Compound & System & Theory & Remark & Result \\
\hline
the reaction cyclo[C(CH3)(CHC(CH3)(O))OSi]* → SiOC(CH3)(CHC(CH3)(O))* on Rh(100) & - & rev-vdW-DF2 & further bonds break past the saddle & stretched C-Si bond length in the TS geometry (bond breaking) 3.37 Å; TS imaginary mode frequency with a frozen slab (absolute value) 88 1/cm; q_ads(TS), net Bader charge 0.26 e; change in forward activation energy on including zero-point energy -0.02 eV \\
perovskite SrZrO3 with 1 Al for Zr and 1 Nb for Zr in 8 formula units & lowest arrangement found, stress-free, space group P-1 & r²SCAN+rVV10 & not checked against measurements & Zr effective coordination number 6; largest Zr displacement magnitude u_max from ideal positions 0.00 Å; average Nb–ligand bond length 1.993 Å; length of the shortest bond to any niobium atom 1.990 Å; Nb effective coordination number 6; largest Nb displacement magnitude u_max from ideal positions 0.00 Å \\